Calculated properties

According to PBEsol ΔSCF on r²SCAN+rVV10 geometries, a surface O atom (bonded to 2 Zn, and to Si of the adsorbate; 0.1 Å above the adsorbate-free surface's top heavy atom) beside reacted SiH2I2 (split into H2ISi (on O) and I (on Zn)) on bare non-crystalline InGaZnO4 (adsorption density 0.86 nm⁻²) (remark: its lab check passed, but had no case like this; one small patch, and a learned potential made the glass; other products may be lower) has a core-level O 1s binding energy (from the vacuum level of the adsorbate-free surface, calibrated to one measured line) of 537.21 eV and a core-level O 1s binding-energy shift (relative to the substrate's own line) of 1.13 eV.
According to rev-vdW-DF2//r²SCAN+rVV10, AlMe3 adsorbed on α-cristobalite SiO2(101) with 4.9 Si-CH3 per nm² (coverage 0.61 per nm², intact) (remark: not checked against measurements) has an adsorption energy (against half a free Al2Me6 molecule) of 0.08 eV.
At the r²SCAN ΔSCF on r²SCAN+rVV10 geometries level, a Hf atom (bonded to 4 N, and to 2 Ru of the surface) of intact adsorbed Hf(NEtMe)4 on bare Ru(0001) (coverage 0.63 per nm²) (remark: not checked against measurements; less sure for a transition metal in a compound) shows a core-level Hf 4f7/2 binding-energy shift (relative to Hf bonded to 4 N in gaseous Hf(NEtMe)4, after adding the adsorbate-free surface's work function) of 0.13 eV, an initial-state part of the Hf 4f7/2 shift (relative to Hf bonded to 4 N in gaseous Hf(NEtMe)4, after adding the adsorbate-free surface's work function) of 2.40 eV and a final-state (screening) part of the Hf 4f7/2 shift (relative to Hf bonded to 4 N in gaseous Hf(NEtMe)4, after adding the adsorbate-free surface's work function) of -2.27 eV.
At the r²SCAN+rVV10 level, the reaction Ge2H6(g) → Ge2H5* + H* (dissociative adsorption) at two neighbouring rebonded atoms at a step's foot (bare Si and bare Si) on clean Si(001)-(2×1) with rebonded SB steps (periodic surface cell, 4.73 nm²) (remark: a structure isn't fully relaxed; the steps were kept buckled, though a level form with spins is lower in some methods) shows a zero-point correction to the reaction energy (from the separated reactants to the product) of 0.06 eV.